orthorhombic Bi₂Se₃ / WC / computed smallest direct gap: 0.952 eV [experimental value: Bi2Se3 (tetradymite type, R-3m): band gap 0.28 eV]